Computed values

1. monolayer MoS2 capped with amorphous Al2O3, model's 32 S atoms bonded to three Mo in the monolayer MoS2 in a stack: PBEsol on HSE06+D3(BJ) geometries (remark: atoms' shifts narrowly missed their lab check; one small model of the interface) mean initial-state S 2p binding-energy shift (relative to the mean line inside the monolayer MoS2) 0.00 eV, lowest initial-state S 2p binding-energy shift (relative to the mean line inside the monolayer MoS2) -0.08 eV, highest initial-state S 2p binding-energy shift (relative to the mean line inside the monolayer MoS2) 0.13 eV